Simulation summary

Formula & Symmetry & Functional & Result \\
\hline
C16H20Cu2MgN2O22 & P-1 & r2SCAN+rVV10 & nearest neighbours (Mg–O) 2.05 Å \\
La$_2$Ni$_4$RhSb$_3$ & P$\bar{4}$m2 & r2SCAN meta-GGA & nearest neighbours (Ni–Sb) 2.51 Å; nearest neighbours (Ni–Rh) 2.53 Å; nearest neighbours (La–Ni) 3.28 Å \\
CsNaPtP$_2$ & Cmcm & r2SCAN+rVV10 & nearest neighbours (P–P) 2.18 Å; nearest neighbours (Pt–P) 2.40 Å; nearest neighbours (Na–Pt) 3.00 Å; nearest neighbours (Cs–P) 3.53 Å \\
CsTlTeF6 & P3 & r2SCAN meta-GGA & nearest neighbours (Te–F) 1.97 Å; nearest neighbours (Tl–F) 2.73 Å; nearest neighbours (Cs–F) 3.03 Å \\
KNaCa$_2$Cl$_6$ & R3 & r2SCAN+rVV10 & nearest neighbours (Ca–Cl) 2.69 Å; nearest neighbours (Na–Cl) 2.82 Å; nearest neighbours (K–Cl) 3.00 Å \\
La$_2$Ir$_3$ZnAs$_4$ & P$\bar{4}$m2 & r2SCAN meta-GGA & nearest neighbours (Ir–As) 2.46 Å; nearest neighbours (Zn–As) 2.58 Å; nearest neighbours (La–As) 3.27 Å \\
VTc$_2$O$_9$ & Cmc2$_1$ & r2SCAN+rVV10 & nearest neighbours (V–O) 1.56 Å; nearest neighbours (Tc–O) 1.68 Å \\
Ni$_2$Pd$_2$SnSi & P4mm & r2SCAN meta-GGA & nearest neighbours (Ni–Si) 2.27 Å; nearest neighbours (Pd–Si) 2.35 Å; nearest neighbours (Ni–Sn) 2.55 Å \\
C$_{24}$H$_{16}$Cl$_2$CuN$_2$O$_4$ & P$\bar{1}$ & r2SCAN+rVV10 & nearest neighbours (H–C) 1.08 Å; nearest neighbours (C–O) 1.24 Å; nearest neighbours (N–C) 1.34 Å; nearest neighbours (C–C) 1.38 Å; nearest neighbours (C–Cl) 1.74 Å; nearest neighbours (Cu–O) 1.93 Å \\
Ni$_2$RhAl$_3$ & P4/mmm & r2SCAN meta-GGA & nearest neighbours (Ni–Al) 2.49 Å; nearest neighbours (Rh–Al) 2.57 Å \\
Mn$_2$Ni$_3$Zn & P4/mmm & r2SCAN meta-GGA & nearest neighbours (Ni–Zn) 2.49 Å; nearest neighbours (Mn–Ni) 2.50 Å \\
Y7C2NI12 & P-1 & r2SCAN+rVV10 & nearest neighbours (C–C) 1.42 Å; nearest neighbours (Y–N) 2.16 Å; nearest neighbours (Y–C) 2.21 Å; nearest neighbours (Y–I) 2.96 Å \\
Ti4N3 & R-3m & r2SCAN meta-GGA & nearest neighbours (Ti–N) 2.08 Å \\
Ca$_2$MnO$_6$W & R3 & r2SCAN+U & nearest neighbours (W–O) 1.89 Å; nearest neighbours (Mn–O) 2.09 Å; nearest neighbours (Ca–O) 2.29 Å \\
CsAgZnSe$_2$ & Cmme & r2SCAN+rVV10 & nearest neighbours (Ag–Se) 2.48 Å; nearest neighbours (Zn–Se) 2.49 Å; nearest neighbours (Cs–Se) 3.69 Å \\
Fe$_{13}$Zn$_3$ & Amm2 & r2SCAN meta-GGA & nearest neighbours (Fe–Fe) 2.46 Å; nearest neighbours (Fe–Zn) 2.50 Å \\
MnNiRuSn & F$\bar{4}$3m & r2SCAN meta-GGA & nearest neighbours (Mn–Ni) 2.66 Å; nearest neighbours (Ni–Sn) 2.66 Å; nearest neighbours (Ru–Sn) 2.66 Å \\
BaSrPdAg & Amm2 & r2SCAN meta-GGA & nearest neighbours (Pd–Ag) 2.87 Å; nearest neighbours (Sr–Ag) 3.25 Å; nearest neighbours (Ba–Pd) 3.37 Å \\
CsTl$_2$SbO$_4$ & Pmn2$_1$ & r2SCAN+rVV10 & nearest neighbours (Sb–O) 1.86 Å; nearest neighbours (Tl–O) 2.46 Å; nearest neighbours (Cs–O) 2.96 Å \\
C$_6$H$_{10}$N$_4$O$_4$ & P$\bar{1}$ & r2SCAN+rVV10 & nearest neighbours (H–N) 1.03 Å; nearest neighbours (C–H) 1.09 Å; nearest neighbours (C–O) 1.21 Å; nearest neighbours (C–N) 1.33 Å \\
Rb$_2$NbSe$_2$S & C2/m & r2SCAN+rVV10 & nearest neighbours (Nb–S) 2.37 Å; nearest neighbours (Nb–Se) 2.40 Å; nearest neighbours (Rb–Se) 3.35 Å \\
La$_4$FeIn & Immm & r2SCAN meta-GGA & nearest neighbours (Fe–Fe) 2.32 Å; nearest neighbours (La–Fe) 2.80 Å; nearest neighbours (La–La) 3.30 Å; nearest neighbours (La–In) 3.53 Å \\
C$_{31}$H$_{41}$ClCuN$_5$O & P1 & r2SCAN+rVV10 & nearest neighbours (N–H) 1.03 Å; nearest neighbours (H–C) 1.08 Å; nearest neighbours (N–C) 1.16 Å; nearest neighbours (C–O) 1.23 Å; nearest neighbours (C–C) 1.39 Å; nearest neighbours (N–Cu) 1.95 Å \\
Mn$_2$Al & I4/mmm & r2SCAN meta-GGA & nearest neighbours (Mn–Mn) 2.63 Å; nearest neighbours (Mn–Al) 2.64 Å \\